Simulation summary

crystal & case & functional & remark & segregation energy from the film's middle (negative if favorable) [eV per N] \\
\hline
free-standing (0001) film of 6 cation layers cut from hexagonal (P-3m1) La$_{2}$O$_{3}$ & indexed on a 3.9 × 3.9 × 6.1 Å cell, 2×2 cell, bare, doped with 2 N for O and 1 O vacancy per 53 Å² cell, dopants in the second cation layer & LDA on r²SCAN+rVV10 geometries & the same calculation in r2SCAN+rVV10 missed its lab check & -0.079 \\
a free-standing (111) film of 6 cation layers cut from polar orthorhombic (Pca21) Hf0.5Zr0.5O2 & polar axis c, Hf and Zr in alternate planes, with 1 × (OH⁻ added on the positive face and H⁺ added on the negative face), doped with 2 N for O and 1 O vacancy per 45 Å² cell, dopants in the outermost cation layer at the polarization's negative face & LDA on r²SCAN+rVV10 geometries & the same calculation in r2SCAN+rVV10 missed its lab check; includes a lasting rearrangement of the host & -0.577 \\